Computed values

Task: estimate the rev-vdW-DF2//r²SCAN+rVV10 result for SiHCl₃ adsorbed on the fluorinated wurtzite ZnO(101̄0) surface with a surface F density of 11.9 nm⁻² (coverage 0.75 per nm², reacted: split into SiHCl2 (on O) and Cl (on Zn), 1 Si-Cl bond opened) (remark: not checked against measurements; the surface is metastable, as it has a lower form; other products may be lower).
Answer: energy of reactive adsorption from the gas phase, negative for exothermic adsorption -1.40 eV

Task: estimate the ωB97X-D3(BJ) result for gaseous AlMe(nPr)⁻ (singlet, anion of: methyl(propyl)aluminium).
Answer: Al–C distance (center to ligand) 2.050 Å and ∠C–Al–C 97 deg

Q: What does r²SCAN+rVV10 give for the reaction CH(CH3)2* → H* + C3H6(g) (β-hydride elimination; the group's β H atom goes to a surface Si atom that is two bonds from its site) at the two atoms of one dimer (Si-CH(CH3)2 and Si-H) on otherwise clean Si(001)-2×1 (2.36 nm² cell)?
A: The d(H–Si) at the TS (bond formed) is 1.55 Å, the transition-state interatomic distance of the C–H bond broken in the reaction is 2.02 Å, the R(Si-C) in the transition-state geometry, shorter of the two bonds broken is 2.11 Å, the TS bond length of the longer of the two Si–C bonds that are cleaved is 2.95 Å and the ν_i(TS), lower bound is 467 cm-1.

Task: estimate the DFT-r2SCAN result for an O atom (bonded to 2 In and 2 Zn; 2.61 Å from the defect) at an O vacancy holding one H (charge +1; as H on metal; the missing O was bonded to 1 In and 2 Ga; nearest metals Ga at 1.9 Å, Ga at 2.1 Å, In at 2.3 Å, Zn at 2.8 Å and Zn at 3.1 Å) in InGaZnO₄ with an amorphous structure (remark: not checked against measurements; a learned potential made the glass; includes a lasting rearrangement of the glass; without the cell's charged background, about 0.2 eV higher per unit of positive charge; with the core hole its sign may differ).
Answer: O 1s XPS binding energy shift (initial-state approximation) referenced to the mean of all O sites in the defect-free film 0.11 eV and O 1s BE shift (initial state only, same atom, defective minus pristine) 0.01 eV

Task: estimate the r²SCAN-D4//ωB97X-D3(BJ) result for the gas-phase ion-pair formation e⁻ + AlMeBr → AlBr⁺ + CH3⁻ + e⁻ (remark: not checked against measurements).
Answer: E_th (thermochemical, 0 K) 10.54 eV

Q: What does r²SCAN molecular dynamics give for the N primary knock-on atom (PKA) in N₄Si₃ (β-Si3N4 structure, on a threefold axis, bonded to 3 Si, 182-atom cell at 0 K, kicked about 3° off the line of one of its bonds, away from that neighbour, 58° from pointing at a bonded neighbour, 92° from the c axis, on a line that passes 1.2 Å from the N atom 2.5 Å ahead, one trajectory after a recoil of 17.2 eV)?
A: The kinetic energy of the primary knock-on atom at 26.35 fs is 0.45 eV, the kinetic energy of the primary knock-on atom at 38.96 fs is 0.51 eV, the kinetic energy of the primary knock-on atom at 59.05 fs is 0.15 eV, the kinetic energy of the primary knock-on atom at 89.37 fs is 0.38 eV, the kinetic energy of the primary knock-on atom at 131.22 fs is 0.61 eV and the kinetic energy of the primary knock-on atom at 194.38 fs is 0.14 eV.

Q: What does DFT-r2SCAN give for a Zn atom (bonded to 4 O; 2.39 Å from the defect) at interstitial H (charge +1; as a hydroxyl; nearest metals Zn at 2.4 Å, In at 2.8 Å, Zn at 2.8 Å, Zn at 2.8 Å and In at 2.9 Å) in amorphous In-Zn oxide (In:Zn = 1:5) (remark: such values missed their lab check; a learned potential made the glass; includes a lasting rearrangement of the glass)?
A: The electric quadrupole interaction constant C_Q(⁶⁷Zn) is 18.6 MHz and the η (EFG) is 0.79.

Q: What does RPBE//r²SCAN+rVV10 give for the reaction MoCp2H2 → C10H11Mo* + H* (by C-H scission; MoCp2H2 = bis(cyclopentadienyl)dihydridomolybdenum) on Pt (111), bare (1.07 nm² cell) (remark: r2SCAN+rVV10 missed its lab check on barriers; its electronic state is in doubt; the adsorbed molecule has a nearly broken bond)?
A: The transition-state energy relative to the adsorbed state is 0.29 eV.